{"formula": "intermetallic CoAgSn6", "sg": "No. 148", "xc": "SevenNet-0 (machine-learned potential)", "volume [Å³/atom]": 25}